Computed values

[ωB97M-V/SMD//B3LYP-D4 with no outer waters] aqueous [TeO(H3SiO4)(OH)4]⁻, octahedral, singlet, ligand bound by 1 O, protonated at O ×3; ligand, in any protonation state: silicate: Wiberg bond index (WBI) for Te–O(ligand) = 0.49, Te–oxo bond order (Wiberg) = 0.88, lowest Te–hydroxide bond order (Wiberg) = 0.56, largest Te–O(hydroxo) Wiberg bond index = 0.58